- Ti2Co3Al [P4/mmm], neutral Co vacancy (next to 4 Al and 4 Ti), 24-atom cell: PBEsol+DMFT largest lasting moment of a d shell in the paramagnet 0.525 μB, largest instantaneous moment of a d shell 1.612 μB
- cubic MgCo<sub>6</sub>GaC<sub>2</sub> [Fm-3m], neutral Mg-site vacancy, supercell of 40 atoms: PBEsol+DMFT largest lasting moment of a d shell in the paramagnet 0.416 μB, largest instantaneous moment of a d shell 1.480 μB